First-principles data

[r2SCAN] tetragonal NaOs2O5Cl2 (I4/mmm): calculated density = 5.87 g/cc, formation energy ΔE_cp relative to the most competing phases = 111 meV per atom, cohesion energy = 4.53 eV atom⁻¹, total DOS at the Fermi energy = 0.61 per eV per atom
[r2SCAN] hexagonal Zr2PN (P63/mmc): calculated density = 6.23 g/cc, formation energy ΔE_cp relative to the most competing phases = 94 meV per atom, total DOS at the Fermi energy = 0.15 per eV per atom
[r2SCAN+rVV10] cubic BaPdGe (P213): calculated density = 6.77 g/cc, formation energy ΔE_cp relative to the most competing phases = -96 meV per atom, cohesion energy = 4.40 eV atom⁻¹, total DOS at the Fermi energy = 0.22 per eV per atom
[r2SCAN+rVV10] orthorhombic Cs2AlBS4 (Pmmn): calculated density = 3.22 g/cc, cohesion energy = 4.25 eV atom⁻¹